We ran MS2 on YZr2Al (P4/mmm) and found that its mean density of states in a window of roughly ±0.2 eV centred on EF is 0.873 states/eV per atom.

When PtAg3 (Pm-3m, No. 221) (+2% (111) biaxial strain, out-of-plane dimension fixed) is calculated with mBEEF, the mean density of states in a window of roughly ±0.2 eV centred on EF is 0.294 states/eV per atom, the ⟨vF⟩ is 9.506 10⁵ m/s, the elastic strain energy is 11.05 meV atom⁻¹ and the average in-plane normal stress (+ tensile, − compressive) is 5.038 GPa.

When CuO (F-43m, No. 216) ([110] axis strained uniaxially by +2.4%) is calculated with DFT (PBEsol), the mean density of states in a window of roughly ±0.2 eV centred on EF is 1.166 states/eV per atom, the ⟨vF⟩ is 2.791 10⁵ m/s, the elastic strain energy is 0.979 meV atom⁻¹ and the σ (uniaxial, tension positive) is 1.290 GPa.

When L12 ZrRh3 (Pm-3m) (+1.2% biaxial strain in the (111) plane) is calculated with LDA (VWN), the mean density of states in a window of roughly ±0.2 eV centred on EF is 0.936 states/eV per atom and the ⟨vF⟩ is 4.175 10⁵ m/s.

When MoNi (Pmma, No. 51) is calculated with HSE06 hybrid DFT, the mean density of states in a window of roughly ±0.2 eV centred on EF is 0.615 states/eV per atom and the ⟨vF⟩ is 4.202 10⁵ m/s.

We ran HSE06 hybrid DFT on Ti4SnPN2 (P-6m2) and found that its mean density of states in a window of roughly ±0.2 eV centred on EF is 0.423 states/eV per atom.

When Ti5Ga (Cmmm, No. 65) ([001] axis strained uniaxially by +3%) is calculated with r²SCAN+SOC, the mean density of states in a window of roughly ±0.2 eV centred on EF is 1.234 states/eV per atom, the elastic strain energy is 3.810 meV atom⁻¹ and the σ (uniaxial, tension positive) is 2.360 GPa.

We ran HSE06 hybrid DFT on Fe5In (P-3m1, No. 164) and found that its mean density of states in a window of roughly ±0.2 eV centred on EF is 0.467 states/eV per atom, its spin polarization near the Fermi level is -49.22 % and its maximum spin magnetic moment on a single atom is 3.132 Bohr magnetons.

When Hf3C2N (P-3m1) (+3.6% shear strain between [0001] and [1-100]) is calculated with vdW-DF-C09, the mean density of states in a window of roughly ±0.2 eV centred on EF is 0.159 states/eV per atom, the elastic strain energy is 10.49 meV atom⁻¹ and the shear component of the stress tensor is 7.758 GPa.

When HfRhCuSn (F-43m, No. 216) is calculated with r2SCAN meta-GGA, the mean density of states in a window of roughly ±0.2 eV centred on EF is 0.254 states/eV per atom, the ⟨vF⟩ is 3.065 10⁵ m/s, the shear modulus (VRH average) is 29.15 GPa, the E_VRH is 82.65 GPa, the elastic stiffness c11 is 175.2 GPa and the elastic stiffness c12 is 164.0 GPa.

When Zr2FeIn (P4/mmm, No. 123) is calculated with AM05 (remark: doubtful: it relaxed to a cell whose proportions differ from the given one's by over 8%), the mean density of states in a window of roughly ±0.2 eV centred on EF is 1.019 states/eV per atom, the ⟨vF⟩ is 2.397 10⁵ m/s and the maximum spin magnetic moment on a single atom is 0.000 Bohr magnetons.

When TaWMo2N4 (P-3m1, No. 164) (P = 12 GPa) is calculated with HSE06 hybrid DFT, the mean density of states in a window of roughly ±0.2 eV centred on EF is 0.262 states/eV per atom.